{"compound": "hafnium oxide (HfO2)", "system": "lattice Hf atom given an initial recoil energy, monoclinic baddeleyite structure, axes a < b < c, β = 99°, bonded to 7 O, 192-atom cell at 0 K, kicked along [-1 0.71 -0.52], 22° from pointing at a bonded neighbour, on a line that passes 0.8 Å from the O atom 4.9 Å ahead", "method": "r²SCAN molecular dynamics", "peak kinetic energy of any non-PKA atom (35.7 eV recoil) [eV]": 6.0}